Simulation summary

Task: estimate the hybrid DFT (HSE06) result for orthorhombic ordered K0.5Rb1.5PdH2 (Amm2) (remark: doubtful: it includes the strain energy of another functional's geometry).
Answer: mixing enthalpy with respect to I4/mmm Rb2PdH2 and I4/mmm K2PdH2 3.360 meV per atom

Task: estimate the hybrid DFT (HSE06) result for orthorhombic PdRbKH2 (Cmcm) (remark: doubtful: it includes the strain energy of another functional's geometry).
Answer: mixing enthalpy with respect to I4/mmm Rb2PdH2 and I4/mmm K2PdH2 4.103 meV per atom